Simulation summary

BSb in P42/mnm
functional: DFT (LDA)
electron effective mass: 0.35 electron masses

Fr2AgAuCl6 in I4/mmm
functional: r2SCAN+rVV10
remark: doubtful: it includes the strain energy of another functional's geometry
formation energy: -1.34 eV per atom